compound & method & highest phonon at Γ with LO-TO splitting [cm⁻¹] & LO phonon at Γ [cm⁻¹] \\
\hline
rocksalt LiI & HSEsol & 286 & 286 \\